## H diffusion along the coincident-site Rh(111)/TaN(0001) heterointerface (N-terminated, WC-type TaN), surface cell ratio 16:13, misorientation 13.9°, ε1 = 1.5% and ε2 = 1.5% in TaN
r2SCAN meta-GGA results
remark: this method missed its lab check; an idealized interface
interstitial H migration energy along [1̄01]: 0.32 eV
interstitial H migration energy along [12̄1]: 0.32 eV